As4BeCdSn2 in I-42m (evaluated at temperature T = 600 K) was studied in r2SCAN+rVV10, where its frequency at 50% cumulative lattice thermal conductivity equals 35 cm⁻¹ and its frequency at 90% cumulative lattice thermal conductivity equals 88 cm⁻¹.

Within r2SCAN, Rh5Ti3 in Pbam (evaluated at temperature T = 600 K) is found to have a frequency at 50% cumulative lattice thermal conductivity of 76 cm⁻¹ and a frequency at 90% cumulative lattice thermal conductivity of 176 cm⁻¹.

CaO5Sn2 in P-1 (evaluated at temperature T = 300 K) was studied in r2SCAN, where its frequency at 50% cumulative lattice thermal conductivity equals 58 cm⁻¹ and its frequency at 90% cumulative lattice thermal conductivity equals 246 cm⁻¹.

ordered inverse spinel O4TiZn2 (evaluated at temperature T = 300 K) was studied in r2SCAN, where its frequency at 50% cumulative lattice thermal conductivity equals 53 cm⁻¹ and its frequency at 90% cumulative lattice thermal conductivity equals 90 cm⁻¹.

F4LiMn in P2_1/c (evaluated at temperature T = 300 K) was studied in r2SCAN+U, where its frequency at 50% cumulative lattice thermal conductivity equals 81 cm⁻¹ and its frequency at 90% cumulative lattice thermal conductivity equals 262 cm⁻¹.

Ca2GeO4 in Pnma (evaluated at temperature T = 300 K) was studied in r2SCAN, where its frequency at 50% cumulative lattice thermal conductivity equals 66 cm⁻¹ and its frequency at 90% cumulative lattice thermal conductivity equals 148 cm⁻¹.

Within r2SCAN, perovskite CuSeO3 in Pnma (at 600 K) is found to have a frequency at 50% cumulative lattice thermal conductivity of 60 cm⁻¹ and a frequency at 90% cumulative lattice thermal conductivity of 178 cm⁻¹.

CdN2Si in I-42d (evaluated at temperature T = 600 K) was studied in r2SCAN, where its frequency at 50% cumulative lattice thermal conductivity equals 62 cm⁻¹ and its frequency at 90% cumulative lattice thermal conductivity equals 319 cm⁻¹.